Computed values

HSEsol run on Mg2CdZn3S6 [P31m] (remark: doubtful: it includes the strain energy of another functional's geometry) finished: energy relative to the composition-weighted average of MgZnS2 and CdZnS2 in their P3m1 forms = -1.846 meV atom⁻¹